DFT results

At the PET-MAD-S 1.6 (machine-learned potential) level, rhombohedral K₄AsF (R3̄m) shows an elastic constant C44 of 14.97 GPa. At the DFT (PBE) level, L12 LaPd₃ shows an elastic constant C44 of 48.63 GPa, an isotropic Poisson ratio (VRH) of 0.315, a vL (polycrystal) of 4.120 km/s, a polycrystalline shear wave velocity of 2.140 km/s and an elastic Debye temperature θD of 267.6 K. According to DFT-LDA, rhombohedral SnCSi₆ (R3m) has an elastic constant C44 of 58.35 GPa, an isotropic Poisson ratio (VRH) of 0.246, a theoretical Vickers hardness (Hv, empirical model) of 9.546 GPa, a vL (polycrystal) of 7.394 km/s, a polycrystalline shear wave velocity of 4.292 km/s and an elastic Debye temperature θD of 540.0 K. At the MACE-MPA-0 (machine-learned potential) level, tetragonal Sc₂PCl₃ (P4/mmm) shows an elastic constant C44 of 17.00 GPa, an isotropic Poisson ratio (VRH) of 0.251, a vL (polycrystal) of 6.028 km/s, a polycrystalline shear wave velocity of 3.477 km/s and an elastic Debye temperature θD of 402.5 K.